- In$_{2}$S$_{3}$ [No. 109], substitutional Br on the S site ($\mathrm{Br_{S}}$) (2-fold site), substituted fraction x = 1/18: r2SCAN meta-GGA cell length a 7.281 Å, unit-cell parameter c 11.63 Å, doped-site bond distance d$_{avg}$, averaged over the 2 nearest neighbours 2.800 Å, volume change per atom 0.180 %
- MoAl$_{12}$ [No. 204], substitutional Co on the Al site ($\mathrm{Co_{Al}}$), 4.17% Co substitution: DFT (PBEsol) cell length a 7.485 Å, doped-site bond distance d$_{avg}$, averaged over the 11 nearest neighbours 2.711 Å, volume change per atom -2.017 %
- Hf$_{4}$InN$_{3}$ [No. 194], substitutional C on the N site ($\mathrm{C_{N}}$) (site 2 of 2), substituted fraction x = 1/18: r2SCAN meta-GGA cell length a 3.213 Å, unit-cell parameter c 25.37 Å, doped-site bond distance d$_{avg}$, averaged over the 6 nearest neighbours 2.239 Å, volume change per atom 0.304 %
- TiW$_{2}$ [No. 227], substitutional Zr on the Ti site ($\mathrm{Zr_{Ti}}$), substituted fraction x = 1/8: r2SCAN meta-GGA cell length a 7.473 Å, doped-site bond distance d$_{avg}$, averaged over the 16 nearest neighbours 3.149 Å, volume change per atom 0.998 %
- antiperovskite Sr$_{3}$SnO [No. 221], substitutional As on the Sn site ($\mathrm{As_{Sn}}$), substituted fraction x = 1/7: r2SCAN meta-GGA cell length a 5.125 Å, doped-site bond distance d$_{avg}$, averaged over the 12 nearest neighbours 3.622 Å, volume change per atom -1.220 %
- tetragonal HfO$_{2}$, substitutional vanadium on the Hf site, 25% V substitution: HSE06 hybrid DFT cell length a 3.533 Å, unit-cell parameter c 5.216 Å, doped-site bond distance d$_{avg}$, averaged over the 4 nearest neighbours 1.808 Å
- NiO [No. 166], substitutional As on the O site ($\mathrm{As_{O}}$), substituted fraction x = 1/14: DFT (PBEsol) cell length a 2.970 Å, unit-cell parameter c 7.177 Å, doped-site bond distance d$_{avg}$, averaged over the 6 nearest neighbours 2.237 Å, volume change per atom 4.525 %
- 24R-SiC, substitutional Re on the Si site ($\mathrm{Re_{Si}}$) (site 6 of 8), 12.5% Re substitution: r2SCAN meta-GGA cell length a 3.070 Å, unit-cell parameter c 62.09 Å, doped-site bond distance d$_{avg}$, averaged over the 4 nearest neighbours 2.045 Å, volume change per atom 2.171 %